Simulation summary

PET-MAD-S 1.6 (machine-learned potential) run on InGa5Al2As8 in Cm finished: lowest optical-branch frequency at the BZ center (negative for an imaginary mode) = 45.64 cm^-1
MACE-MPA-0 (machine-learned potential) run on δ-MoN in P63mc, +2% uniaxial strain along [0001] (remark: doubtful) finished: energy relative to the unstrained structure = 8.246 meV/atom, uniaxial stress (tension positive) = 13.60 GPa